When oxygen vacancy near the a-SiO₂/a-InGaZnO₄ interface (model 2) (1.8 Å into the amorphous SiO2 from interface 2, total charge +2, reaction: H in the O vacancy + H on a nearby anion → the vacancy + H2) is calculated with r2SCAN meta-GGA (remark: one path at one site in one model; not checked against measurements), the E_a (forward) is 1.55 eV, the E_a,rev is 1.12 eV and the energy change of the reaction (products minus reactants) is 0.44 eV.
When Cu at the Σ13 (314̄0)[0001] symmetric tilt grain boundary in hcp Ru (replacing Ru at the most compressed boundary site, coverage of one solute atom per 0.83 nm²) is calculated with r2SCAN meta-GGA (remark: this method missed its lab check), the dopant or impurity segregation energy, bulk Ru substitutional site as zero (negative if trapped) is -0.41 eV.
We ran optB86b-vdW on monolayer SnS₂ on monolayer GaS in antiparallel AbbA BaC stacking (sites labeled bottom to top, uppercase for anions and lowercase for cations, strained to the same lattice parameter) (remark: not checked against measurements) and found that its ΔV (top vacuum − bottom vacuum) is -53.2 mV, its interlayer shear mode (SM) frequency for rigid layers is 16.8 1/cm and its wavenumber of the rigid-layer breathing mode is 31.9 1/cm.
When an ordered monolayer of the carboxylic acid C19H38O2 (R-COOH → RCOO* + H*, R = octadecyl, H* on a surface anion) on clean alpha-Al₂O₃ (0001) is calculated with optB88-vdW on rev-vdW-DF2 geometries (remark: this kind of calculation missed its lab check; at one density or more, a surface atom has sunk, which raises the work function, and another form may be as low), the molecular areal density of lowest energy per molecule (candidates 2.56, 3.41 and 5.11) is 3.41 molecules/nm².
When solid Zr(C12H26N2O2)(OiPr)2 (C12H26N2O2 has SMILES CN(CCN(C)CC(C)(C)[O-])CC(C)(C)[O-]) (molecular solid, P1̄, 2 f.u. per primitive cell, assumed isostructural with the titanium analogue) is calculated with rev-vdW-DF2, the volumetric mass density is 1.278 g cm⁻³.
We ran LC-ωPBE-D3(BJ)/SMD//B3LYP-D4 on the aqueous cleavage of the W-O bond of WO2(OH)-OWO2OH (a cluster model of WO3) by HF with H3O⁺ (3 further explicit waters, etchant at 1 mol/L, its parts already together, a path on which the metal first binds the new group) (remark: this method missed its lab check; the change with temperature is unreliable; the metal has fewer neighbors than in many solids, so may react far more easily than its film; the metal may hold too few waters; ωB97M-V's barriers on metals are below measured ones; forms with a further bridge, which can be much lower, were left out) and found that its log10 k (Eyring, per bond, k in s⁻¹, 80 °C, 1 M preassociated etchant) is 5.4.
When Ir on Hf's site in monoclinic HfO2 (space group P21/c) (net spin 0 μB at charge +1 and 1 μB at charge 0) is calculated with r2SCAN + one-dimensional multiphonon theory with HSE06 coupling (remark: the spin is unsure; a lower electronic state was found; the host also self-traps holes; such values missed their lab check badly, and real capture can be far faster), the hole trapping cross-section at 300 K, direct multiphonon mechanism, trap charge 0 before capture is 5.6e-16 cm².
When polar orthorhombic (Pca21) ZrO2 with uncompensated vacancies on 3.12% of the O sites ((111) film at -2% biaxial strain, Zr32O62 cell, single domain, axis 1 the long one and 3 along the polarization as counted from fluorite) is calculated with DFT-LDA (remark: not checked against measurements), the piezoelectric stress constant e33 is -2.94 C/m2, the piezoelectric stress constant e31 is -0.97 C/m2, the piezoelectric stress constant e32 is -1.90 C/m2, the piezoelectric stress constant e15 is -0.11 C/m2 and the piezoelectric stress constant e24 is 0.77 C/m2.
We ran r2SCAN-D4//ωB97X-D3(BJ) on the gas-phase DEA reaction HfH₂Cl + e⁻ → HfH₂⁻ + Cl (remark: not checked against measurements) and found that its thermochemical onset at 0 K is 4.92 eV.
When the reaction O-H* + HfCl4 → O-HfCl3* + HCl at a full inhibitor layer of butanal (bound by butanal + H* → C4H9O*; 3.0 per nm²) on hydroxylated monoclinic ZrO2(-111), with 4.5 bridging OH per nm² (1.33 nm² cell) is calculated with HSE06-D3(BJ)//r2SCAN+rVV10 (remark: not checked against measurements; other bonds change too), the energy of the separated products relative to the separated reactants is -2.26 eV.
When the reaction SiH4 → SiH3* + H* (opening one of the surface's Si-Si bonds) on silicon (100) surface, 2×1 dimer reconstruction, with one hydrogen atom on each dimer atom (cell footprint 1.18 nm², gas pressure set to 10 Pa) is calculated with transition-state theory on ωB97M-V//r2SCAN+rVV10 (remark: r2SCAN+rVV10 missed its lab check on sticking probabilities), the Arrhenius activation energy of the reaction from the adsorbed state at 250 °C is 2.44 eV, the log10 of the first-order rate constant for reaction of the adsorbed species, in s⁻¹, at 250 °C is -11.3, the log k_b (base 10, backward reaction, s⁻¹) at 250 °C is -10.7 and the log10 γ (γ = reaction probability per collision) at 250 °C is -23.7.
We ran a collision-limit estimate on r2SCAN-D4//PBE0-D3(BJ) on the gas-phase reaction RhCp(CO)(N2) → RhCp(CO) + N2 (remark: not checked against measurements; the program warned about an electronic state; a ground state's spin is unsure) and found that its log10 of the upper limit to the high-pressure-limit rate constant (s⁻¹) at 200 °C is 3.6, its log10 of the upper limit to the high-pressure-limit rate constant (s⁻¹) at 300 °C is 6.0 and its log10 of the upper limit to the high-pressure-limit rate constant (s⁻¹) at 400 °C is 7.7.
When a Si atom (bonded to 2 O at 1.62 to 1.65 Å and 2 Si at 2.38 to 2.40 Å; 0.3 Å into the Si from the Si/SiO2 interface at the channel's lower face) in a stack of ZrO₂/SiO₂/(001) Si heterostructure is calculated with HSE06 hybrid DFT (remark: one small model of the interface), the IAO partial charge on Si in the ground state is 1.08 e.
We ran rev-vdW-DF2//r2SCAN+rVV10 on a full inhibitor layer of (dimethylamino)dimethyl(octyl)silane (bound by SiMe2(nOct)(NMe2) → SiC12H28N* + ½ H2) on clean Mo(110) (A = 1.54 nm², θ = 2.6 molecules nm⁻²) (remark: r2SCAN+rVV10 missed its lab check on layers' densities and losses) and found that its average reaction energy per molecule is -1.26 eV and its reaction energy of putting back the most weakly held molecule is -0.63 eV.
We ran RPBE//rev-vdW-DF2 on SiHCl3 adsorbed on Ni-terminated δ-Ni2Si(100) (axes b < a < c) (remark: the same calculation in rev-vdW-DF2 missed its lab check on binding energies; some starts fell apart, so it may be short-lived) and found that its ΔG_ads (harmonic approximation, 200 °C, 10 Pa) is 0.62 eV, its ΔG_ads (harmonic approximation, 300 °C, 10 Pa) is 0.87 eV and its ΔG_ads (harmonic approximation, 400 °C, 10 Pa) is 1.12 eV.
When the reaction [C5H7O2]* + TiCl4 → Cl* + [C5H7O2]TiCl3 at a full inhibitor layer of acetylacetone (enol) (bound by Hacac + NH2* → C5H7O2* + NH3; 3.4 per nm²) on a-Si₃N₄ slab terminated by NH₂ (4.3 nm⁻²) and NH (4.3 nm⁻²) (cell footprint 1.16 nm², gas pressure set to 10 Pa) is calculated with transition-state theory on ωB97M-V//r2SCAN+rVV10 (remark: not checked against measurements; a higher saddle may lie on the way; its edge-sharing tetrahedra may be unusually reactive; one patch of a glass that a learned potential made; the slab has a lower form; with estimated vibrations), the lg(r_net / s⁻¹) per site, competing pathways excluded, T = 150 °C is -28.8, the lg(r_net / s⁻¹) per site, competing pathways excluded, T = 250 °C is -23.3 and the lg(r_net / s⁻¹) per site, competing pathways excluded, T = 350 °C is -19.6.